When a Ga atom (with a share of the trapped electrons; neighbours O at 1.87, 1.90 and 1.91 Å; nearest metal Ga at 2.65 Å; 1.56 Å from the defect) at an O vacancy (charge 0; the missing O was bonded to 3 Ga; nearest metals Ga at 1.5 Å, Ga at 1.6 Å, Ga at 2.2 Å, Ga at 3.1 Å and Zn at 3.5 Å) in a-GaZnO (Ga:Zn = 5:1) is calculated with r2SCAN (remark: such values missed their lab check; a learned potential made the glass), the NQCC C_Q for Ga-71 is -16.3 MHz and the quadrupole asymmetry parameter η is 0.68.

When the elementary step TaI5* → TaI4* + I* on TaSi2(10-12) (Si termination) with N(CH3)2 pre-adsorbed at 3.9 per nm² (slab area 1.53 × 10⁻¹⁴ cm² per cell) is calculated with harmonic transition-state theory on optB88-vdW//rev-vdW-DF2 (remark: the same calculation in rev-vdW-DF2 missed its lab check on clean surfaces' barriers; the surface itself rearranges; may be too fast, as any rise to the separated fragments isn't counted), the log10(s_r) at 300 °C, with s_r the reactive sticking coefficient without blocking by the layer is -0.4.

When a •In≡P2O dangling bond with an added F, near the Al2O3/InP(001) interface with In termination (0.4 Å below interface 1 on the InP side, top Al2O3/cation-terminated InP(001) interface) is calculated with HISS (remark: one site in one model; the site was built around H, so may be tight; a lower structure may be missing; the passivant also bonds to other atoms; not checked against measurements), the fluorine binding energy (positive when bound, relative to the free atom) for a charge-conserving reaction at q = 0 is 5.18 eV and the binding energy relative to an isolated F atom with the Fermi level at the conduction band minimum of InP (positive = bound) is 5.18 eV.

We ran PW6B95-D3(BJ)//ωB97X-D3(BJ) on an intermediate of the gas-phase ligand exchange Zr(N(CH3)2)4 + BH3 → ZrH(N(CH3)2)3 + BH2N(CH3)2 (singlet, with both the old and the new bonds) (remark: not checked against measurements) and found that its relative enthalpy ΔH at 298 K (isolated reactants taken as zero) is -221.6 kJ/mol.

When lanthanum-doped cubic SrTiO3 (space group Pm-3m), 12.5% Sr-site substitution, 2.1×10²¹ cm⁻³ (neutral dopants in a periodic supercell, undoped r2SCAN lattice parameters, without SOC) is calculated with HSE06 on r2SCAN geometries (remark: this method missed its lab check; forms that distort the whole host were lower), the height of the Fermi level above the valence band top is 3.737 eV, the conduction-electron optical mass m_opt is 0.730 m_e and the plasma energy E_p without background dielectric screening is 1.99 eV.

When the aqueous cleavage of the Si-O bond of Si(CF3)(OH)2-OSiH3 (a cluster model of a low-k film or a silane's monolayer) by water (+3 explicit H2O, pure H2O, associative) is calculated with PBE0-D3(BJ)/SMD//B3LYP-D4 (remark: this method missed its lab check), the effective activation Gibbs energy at 25 °C (maximum rise above the lowest preceding minimum, reactants included) is 46.3 kJ/mol and the log10 of the per-bond transition state theory rate in s⁻¹ at 25 °C in pure H2O is 4.7.

When randomly distributed substitutional Sn on Ta sites in cubic elemental tantalum (Ta) [Im-3m, no. 229] (12.0 defects per 100 lattice sites) is calculated with PBEsol, the minimum interatomic distance r_min for Sn-Sn pairs is 2.92 Å, the d_min(Sn–Ta) is 2.79 Å and the minimum interatomic distance r_min for Ta-Ta pairs is 2.70 Å.

We ran harmonic transition-state theory on r2SCAN+rVV10//rev-vdW-DF2 on CHCHCHCHCCHCH* → CHCHCCHCHCHC* + H* on the Ni/Si-terminated NiSi(010) surface (lattice parameters b < a < c) (remark: the same calculation in rev-vdW-DF2 missed its lab check on barriers; the surface itself rearranges) and found that its log10 k_b (s⁻¹ per site, unit coverages) at 300 °C is -3.4.

When an ordered monolayer of the thiol C10H5F17S (R-SH → RS* + ½ H2, R = 1H,1H,2H,2H-perfluorodecyl) on uncoated θ-TaN(0001) whose outermost layer is Ta (1-molecule cell, 2.69 molecules/nm²) is calculated with r2SCAN+rVV10 on rev-vdW-DF2 geometries (remark: this kind of calculation missed its lab check; such changes were mostly too negative), the change in work function after coating (Δφ) is -0.85 eV.

When gaseous CuH2 (name: copper dihydride) is calculated with G0W0@ωB97X-D3(BJ)//ωB97X-D3(BJ) (remark: not checked against measurements), the BE of occupied level 1 (levels counted from the highest, degeneracies grouped) is 9.8 eV, the BE of occupied level 2 (levels counted from the highest, degeneracies grouped) is 10.5 eV, the BE of occupied level 3 (levels counted from the highest, degeneracies grouped) is 11.2 eV, the BE of occupied level 4 (levels counted from the highest, degeneracies grouped) is 11.6 eV, the BE of occupied level 5 (levels counted from the highest, degeneracies grouped) is 11.9 eV and the BE of occupied level 6 (levels counted from the highest, degeneracies grouped) is 12.3 eV.

When one Cr atom on free-standing pristine monolayer WSe2 in the 1H phase, under 6% biaxial tension (at its final position after adsorption) is calculated with r2SCAN+rVV10 (remark: the spin state depends on the k-mesh), the Hirshfeld magnetic moment of Cr is 4.36 μ_B and the total spin moment of the cell is 4 μ_B.

When ZrO2:(Si,Sn) in the polar Pca2₁ phase, on 3.12% and 3.12% of cation sites respectively (stress-free boundary conditions, one quasirandom Zr30SiSnO64 simulation cell, whole-cell polarization switching that swaps polar and spacer layers) is calculated with LDA (remark: the same calculation in r2SCAN+rVV10 missed its lab check; real films switch at far lower fields), the E_c,int from the path's maximum slope, forward direction is 7.3 MV/cm and the backward intrinsic coercive field (maximum-slope estimate from the switching path) is 8.5 MV/cm.

When a complex of an oxygen vacancy defect and carbon on the oxygen site (Vac_O–C_O) in polar orthorhombic hafnium(IV) oxide [Pca21, no. 29] (charge +3, spin 1/2, on the O site with 3 Hf at a mean 2.10 Å and the O site with 4 Hf at a mean 2.18 Å, about C1 symmetry, nucleus: Hf with 5 O at 2.05 to 2.13 Å and 1 C at 2.20 Å, 2.2 Å from the atom with the most spin) is calculated with HSE06 (remark: the electron may be partly the host's own; the isotropic part lacks core polarization), the Hf-177 isotropic HFCC is 53.4 MHz and the dipolar ¹⁷⁷Hf hyperfine coupling constant T (A∥ = a_iso + 2T) is 6.96 MHz.

When strontium on the indium site (Sr_In) in cubic ordered In0.25Al0.75P [P-43m, no. 215] (alloy with ordered site occupancies) is calculated with r2SCAN with HSE06 band edges + a polaron self-interaction correction (remark: this method missed its lab check on levels), the zero-phonon line (ZPL) for electron capture at q = 0 is 1.61 eV, the relaxation energy E_rel (electron capture, initial charge 0) is 0.25 eV, the mean phonon energy E_ph for capture of an electron by the 0 charge state is 33 meV, the lower bound on the Huang–Rhys factor S for electron capture in charge state 0 is 7.5, the classical NMP barrier (e⁻ capture, initial charge state 0) is 1.83 eV and the FWHM at 300 K of the luminescence from electron capture by a centre of charge 0 is 0.29 eV.

We ran transition-state theory on r2SCAN+rVV10 on a single Sn adatom at a close-packed step of Ag(100) (remark: this method missed its lab check on barriers) and found that its adatom jump rate per path on the terrace at 25 °C is 57 s⁻¹, its adatom jump rate per path on the terrace at 100 °C is 7700 s⁻¹, its adatom jump rate per path on the terrace at 250 °C is 2.1e+06 s⁻¹ and its adatom jump rate per path on the terrace at 400 °C is 4.6e+07 s⁻¹.

When a Ga atom (with a share of the trapped electrons; neighbours O at 1.88 and 1.89 Å; nearest metal Ga at 2.59 Å; 4.17 Å from the defect) at interstitial H (charge -1; as a hydroxyl; nearest metals Ga at 2.2 Å, Ga at 2.2 Å, Zn at 2.4 Å, Ga at 2.9 Å and Ga at 3.1 Å) in a-GaZnO (Ga:Zn = 2:1) is calculated with HSE06 ΔSCF on r2SCAN geometries (remark: not checked against measurements; a learned potential made the glass; metals trap two of the electrons; without the cell's charged background, about 0.2 eV higher per unit of positive charge), the ΔBE(Ga 2p) relative to the Ga mean in the defect-free film is -0.32 eV.

When a bilayer of α-In2Se3-type Al2Te3 (fourfold side up) on α-In2Se3-type Al2Te3 (fourfold side down) in AbBcA BcAaB stacking (stacking listed bottom to top, anions in uppercase) is calculated with r2SCAN+rVV10 (remark: not checked against measurements), the vertical distance between the nearest atomic planes of adjacent layers is 3.502 Å, the frequency of the shearing vibration between rigid layers is 11.9 1/cm and the rigid-layer compressional mode frequency is 19.8 1/cm.

When the aqueous cleavage of the Sc-O bond of ScCl2(H2O)-OSc(OH)2(H2O) (a cluster model of Sc2O3) by H3PO4 (3 further explicit waters, etchant at 1 mol/L, a path on which the metal first binds the new group) is calculated with PBE0-D3(BJ)/SMD//B3LYP-D4 (remark: this method missed its lab check; the metal has fewer neighbors than in many solids, so may react far more easily than its film; the metal may hold too few waters; ωB97M-V's barriers on metals are below measured ones; forms with a further bridge, which can be much lower, were left out), the effective activation Gibbs energy at 25 °C (maximum rise above the lowest preceding minimum, reactants included) is 38.3 kJ/mol and the base-10 logarithm of the per-bond Eyring rate in s⁻¹ at 25 °C and an etchant concentration of 1 mol L⁻¹ is 6.1.

We ran r2SCAN+rVV10 on rescaled rev-vdW-DF2 geometries on Zn_Ni in NiAl(100) (Al-terminated, site depth 1.4 Å) (remark: the same calculation in rev-vdW-DF2 missed its lab check on pure metals; the clean slab may be magnetic) and found that its substitution energy of Zn for Ni relative to solid Zn and ferromagnetic bulk Ni is 1.57 eV.

We ran r2SCAN+rVV10 on the reaction Hf(OiPr)2* + 2 F* → Hf vacancy + HfF2(OiPr)2(g) at a top Hf atom (originally bonded to 6 F; already out on the surface, 6.3 Å from its lattice site) on m-HfO2(-111) fluorinated to 18.3 F per nm² (rebuilt surface geometry, in-plane cell area 1.31 nm²) (remark: not checked against measurements; includes a rearrangement of the surface; the surface has many rebuilt forms, and lower ones may exist; the surface is metastable, as it has a lower form) and found that its desorption energy (E_des) of the etch product is 3.42 eV.

We ran r2SCAN with semicore states on an O atom (bonded to 2 In and 1 Ga at 1.91 to 2.11 Å) in a-InGaO (In:Ga = 1:1) (pristine structure from quench run 5) (remark: such values missed their lab check; a learned potential made the glass; the sign means little, as η is near 1) and found that its NQCC C_Q for ¹⁷O is 4.15 MHz.

We ran ωB97M-V/C-PCM//B3LYP-D4 on the aqueous cleavage of the Si-O bond of Si(C(CH3)3)(CH3)2-OSiH3 (a cluster model of a silylated oxide or low-k film) by HF (3 additional explicit water molecules, 1 M etchant, direct pathway without adduct formation) (remark: this method missed its lab check; the change with temperature is unreliable) and found that its base-10 logarithm of the per-bond Eyring rate in s⁻¹ at 80 °C and an etchant concentration of 1 mol L⁻¹ is -8.3.

When a C atom (in C2H5Zn; bonded to 3 H and C) of the adsorbed product of the step O-H* + ZnEt2 → O-ZnEt* + C2H6 on Ge(100)(2×1) with 0.5 ML OH and 0.5 ML H paired on each dimer, with OH confined to one side of the row (at a coverage of 0.78/nm²) is calculated with r2SCAN on r2SCAN+rVV10 geometries (remark: the product may have lower forms), the atoms-in-molecules (AIM) charge on C in the ground state is 0.04 e, the atoms-in-molecules (AIM) charge on C with the core vacancy present and its charge counted is -1.11 e and the gain in QTAIM electron population of the adsorbate due to the core hole (exaggerates the charge transfer) is 0.11.

We ran r2SCAN+rVV10 on rhodium on the gallium site (Rh_Ga) in zincblende gallium(III) antimonide (remark: the spin is unsure) and found that its number of singly occupied orbitals in the -1 charge state is 1 and its Rh local moment for q = -1 (PAW sphere) is 0.42 μ_B.

When the recoil ejection of H from the surface of diamond(100)-(2×1), with one H on each dimer atom (T = 0 K, cell area A = 1.01 nm², E_recoil = 4.908 eV, outward and ⊥ surface, outermost H bound to 1 surface C, single trajectory) is calculated with r2SCAN molecular dynamics, the max. H restoring force is 4.23 eV/Å, the upward displacement of the H atom at maximum force is 0.44 Å, the angle between the flight direction and the surface normal as the H comes clear is 16 degrees, the lateral kinetic energy of the H atom as it clears the surface is 0.02 eV, the instantaneous kinetic energy of the substrate atoms as the H breaks clear is 0.13 eV and the largest displacement of any substrate atom when the hydrogen atom breaks free of the surface is 0.08 Å.

We ran HSE06 on a complex of scandium on the silicon site and beryllium on the silicon site (Sc_Si–Be_Si) in 4H-carborundum (ground-state structure at each charge state q) (remark: not checked against measurements) and found that its Ω_rel for q = -1 with E_F at the valence-band maximum is 3.6 Å³, its relaxation volume in charge state -1 with the Fermi level at the conduction band minimum is 3.2 Å³, its gradient of formation energy against tensile biaxial strain, (001) plane, charge -1, p-type limit (E_F at VBM) is 0 meV/%, its strain derivative of the defect formation energy for uniaxial stress along [100] (tensile strain positive), charge state -1, E_F at the VBM, minimum over defect orientations is -141 meV/% and its max ∂E_form/∂ε for [100] uniaxial stress, tension positive, maximum taken over orientations, charge state q = -1, ε_F = VBM is 179 meV/%.

We ran DD-RSH-CAM on calcium on the zinc site (Ca_Zn) in orthorhombic ordered Mg0.5Zn0.5O [Pmc21, no. 26] (alloy with ordered site occupancies) (remark: this charge state isn't settled) and found that its nearest-neighbor Ca-O distance (charge state +2) is 2.11 Å, its calcium displacement from the lattice site in the +2 charge state is 0.51 Å, its nearest-neighbor Ca-O distance (charge state 0) is 2.17 Å and its calcium displacement from the lattice site in the 0 charge state is 0.07 Å.

We ran CCSD(T)//ωB97X-D3(BJ) on the gas-phase dissociation RhCp(PH3) → Rh(PH3) + Cp (remark: not checked against measurements; a ground state's spin is unsure) and found that its 0 K bond dissociation energy is 3.11 eV.

When an O atom (bonded to 1 In, 1 Ga and 2 Zn; 3.63 Å from the defect) at an O vacancy (charge 0; the missing O was bonded to 1 In and 3 Zn; nearest metals In at 1.4 Å, Zn at 1.9 Å, Zn at 2.0 Å, Zn at 2.2 Å and Zn at 3.2 Å) in amorphous In-Ga-Zn oxide (In:Ga:Zn = 2:1:3) is calculated with HSE06 on r2SCAN geometries (remark: such values missed their lab check; a learned potential made the glass), the NQCC C_Q for ¹⁷O is -2.34 MHz.

When an extra Ir atom in densified amorphous SiO2 (charge -1, Fermi level at mid-gap, mean over cells' lowest sites) is calculated with HSE06 on r2SCAN geometries (remark: not checked against measurements; the glass is a bond-switching model), the solution energy (atomic Ir reference) is -0.68 eV.

When the reaction of the HF2⁻ anion with SiH2(GeH3)–GeH3 (model compound for SiGe) that cleaves the Si–Ge linkage in water (no further explicit waters, etchant at 1 mol/L, associative path) is calculated with r2SCAN-D4/SMD//B3LYP-D4 (remark: this method missed its lab check; the change with temperature is unreliable; with so few waters the barrier may be far off; ωB97M-V's barriers for Ge and SiGe are far above those from measured etch rates), the base-10 logarithm of the per-bond Eyring rate in s⁻¹ at 80 °C and an etchant concentration of 1 mol L⁻¹ is 2.4.

When a surface Al atom (bonded to 4 O and F, and to O of the adsorbate; 1.9 Å below the adsorbate-free surface's top heavy atom) beside intact adsorbed CO2 on amorphous Al2O3 with a surface fluorine density of 7.2 nm⁻² (at a coverage of 0.90/nm²) is calculated with r2SCAN ΔSCF on r2SCAN+rVV10 geometries (remark: its lab check passed, but had no case like this; one small patch, and a learned potential made the glass; the surface is metastable, as it has a lower form; its calibration, in a metal, may not carry over), the E_B(Al 2p3/2) (adsorbate-free surface E_vac = 0, calibrated to one experimental line) is 82.15 eV.